First-principles data

At the r²SCAN level, a Ga atom (neighbours O at 1.81, 1.87, 1.97 and 2.17 Å; nearest metal Ga at 2.98 Å; 1.86 Å from the defect) at an O vacancy (charge +1; the missing O was bonded to 3 Ga; nearest metals Ga at 1.7 Å, Ga at 1.9 Å, Ga at 2.5 Å, Ga at 3.0 Å and Ga at 3.5 Å) in amorphous Ga2O3 (remark: a learned potential made the glass; this form is never the stable one in HSE06) shows a s-channel spin population in the atom's projector augmented-wave sphere of 0.034 electrons, an atomic p spin population (PAW sphere) of 0.060 electrons and a l = 2 spin population in the atom's PAW augmentation sphere of 0.013 electrons.